Computed values

* YScN2 (C2/m): PBEsol shear modulus (Hill average) 137.9 GPa, Young's modulus (Hill average) 330.9 GPa
* MnPtMgO4 (Imma): PET-OMat-S (machine-learned potential) shear modulus (Hill average) 44.03 GPa, Young's modulus (Hill average) 118.7 GPa, highest zone-centre vibration of the computed cell 613.0 cm⁻¹, Poisson's ratio (Hill average) 0.348, longitudinal speed of sound in a polycrystal 5.329 km/s, transverse speed of sound in a polycrystal 2.571 km/s